Simulation summary

TiCr2Al [Fm-3m] by r2SCAN -> crystallographic density D_x 5.06 g/cm^3, formation energy ΔE_cp relative to the most competing phases 106 meV/atom, cohesive energy per atom 3.93 eV atom⁻¹, DOS at the Fermi level 1.13 per eV per atom
ordered Zr0.75Ti0.25B2 [Pmmm] by r2SCAN -> crystallographic density D_x 5.71 g/cm^3, formation energy ΔE_cp relative to the most competing phases 29 meV/atom, cohesive energy per atom 6.99 eV atom⁻¹, DOS at the Fermi level 0.10 per eV per atom
LaW2N3 [Cmmm] by r2SCAN -> crystallographic density D_x 11.41 g/cm^3, cohesive energy per atom 6.69 eV atom⁻¹, DOS at the Fermi level 0.25 per eV per atom
FeVS4 [I-4] by r2SCAN -> crystallographic density D_x 2.77 g/cm^3, formation energy ΔE_cp relative to the most competing phases 208 meV/atom, cohesive energy per atom 4.08 eV atom⁻¹
Mg2ZrAu [C2/m] by r2SCAN -> crystallographic density D_x 6.75 g/cm^3, formation energy ΔE_cp relative to the most competing phases 70 meV/atom, cohesive energy per atom 3.48 eV atom⁻¹, DOS at the Fermi level 0.60 per eV per atom
AgGeSb2 [Pm] by r2SCAN+rVV10 -> crystallographic density D_x 7.05 g/cm^3, formation energy ΔE_cp relative to the most competing phases 62 meV/atom, cohesive energy per atom 3.14 eV atom⁻¹, DOS at the Fermi level 0.16 per eV per atom
Ga2TiO4Se [I4/mmm] by r2SCAN+U+rVV10 -> crystallographic density D_x 4.90 g/cm^3, formation energy ΔE_cp relative to the most competing phases 259 meV/atom
CuGe2N3 [Cmc21], non-spin-polarized by r2SCAN -> crystallographic density D_x 6.19 g/cm^3, cohesive energy per atom 4.36 eV atom⁻¹
Cu3MnCr4O12 [Im-3] by r2SCAN -> crystallographic density D_x 5.76 g/cm^3, formation energy ΔE_cp relative to the most competing phases 105 meV/atom, cohesive energy per atom 4.84 eV atom⁻¹, DOS at the Fermi level 0.54 per eV per atom
CSb7 [C2/m] by r2SCAN+rVV10 -> crystallographic density D_x 6.39 g/cm^3, formation energy ΔE_cp relative to the most competing phases 124 meV/atom, cohesive energy per atom 3.29 eV atom⁻¹, DOS at the Fermi level 0.08 per eV per atom
Fe2ScSbS5 [P-1] by r2SCAN+rVV10 -> crystallographic density D_x 3.81 g/cm^3, formation energy ΔE_cp relative to the most competing phases 38 meV/atom, cohesive energy per atom 4.50 eV atom⁻¹, DOS at the Fermi level 0.16 per eV per atom
CuRu2O6 [Immm] by r2SCAN+U -> crystallographic density D_x 6.11 g/cm^3, formation energy ΔE_cp relative to the most competing phases 22 meV/atom
Y2CoNi9 [Immm] by r2SCAN -> crystallographic density D_x 7.96 g/cm^3, cohesive energy per atom 4.84 eV atom⁻¹, DOS at the Fermi level 0.69 per eV per atom
Ti2FeZn3 [P63/mmc] by r2SCAN -> crystallographic density D_x 6.66 g/cm^3, formation energy ΔE_cp relative to the most competing phases 85 meV/atom, cohesive energy per atom 3.26 eV atom⁻¹, DOS at the Fermi level 0.55 per eV per atom
VCoAu [P4/nmm] by PBEsol -> crystallographic density D_x 12.73 g/cm^3, formation energy ΔE_cp relative to the most competing phases 73 meV/atom, DOS at the Fermi level 0.78 per eV per atom
La2NiO5 [Pc] by r2SCAN+U -> crystallographic density D_x 6.76 g/cm^3, formation energy ΔE_cp relative to the most competing phases 115 meV/atom
ScZr3N5 [P-1] by r2SCAN -> crystallographic density D_x 5.45 g/cm^3, formation energy ΔE_cp relative to the most competing phases 27 meV/atom, cohesive energy per atom 6.87 eV atom⁻¹
CaCo2O4 [P4122] by r2SCAN -> crystallographic density D_x 5.07 g/cm^3, formation energy ΔE_cp relative to the most competing phases 125 meV/atom, cohesive energy per atom 5.06 eV atom⁻¹
BaCo2Sn2N [I4/mmm] by r2SCAN -> crystallographic density D_x 7.10 g/cm^3, cohesive energy per atom 4.15 eV atom⁻¹, DOS at the Fermi level 0.462 per eV per atom
LiInPo2 [P-4m2] by r2SCAN -> crystallographic density D_x 6.21 g/cm^3, formation energy ΔE_cp relative to the most competing phases 11 meV/atom, cohesive energy per atom 2.65 eV atom⁻¹
NiSi2S5 [P21] by r2SCAN+rVV10 -> crystallographic density D_x 2.92 g/cm^3, formation energy ΔE_cp relative to the most competing phases 59 meV/atom, cohesive energy per atom 4.38 eV atom⁻¹
hexagonal GST-225 by rev-vdW-DF2 -> crystallographic density D_x 6.17 g/cm^3, formation energy ΔE_cp relative to the most competing phases 22 meV/atom, DOS at the Fermi level 0.02 per eV per atom; vs lab value: density = 6.35 g/cm³ (trigonal, single crystal, X-ray density)
LuNiO2 [P21/m] by r2SCAN+U -> crystallographic density D_x 7.69 g/cm^3, formation energy ΔE_cp relative to the most competing phases 305 meV/atom
BeGaSiP3 [P21] by r2SCAN+rVV10 -> crystallographic density D_x 3.12 g/cm^3, formation energy ΔE_cp relative to the most competing phases 24 meV/atom, cohesive energy per atom 4.18 eV atom⁻¹